Q: What does r²SCAN+rVV10 give for the reconstructed fluorinated (010) surface of β-Ga2O3, with F in terminal and bridging sites, following adsorption of 1.5 HF per nm² (1.37 nm² supercell) (remark: a rebuilt layer, which a real surface needn't reach; from a provisional projection)?
A: The mean F-Ga ICOHP (added F bonded to 1 Ga and 1 H) is -3.46 eV, the mean F-Ga bond order ICOBI (added F bonded to 1 Ga and 1 H) is 0.29, the mean F-H ICOHP (added F bonded to 1 Ga and 1 H) is -8.33 eV and the mean F-H bond order ICOBI (added F bonded to 1 Ga and 1 H) is 0.56.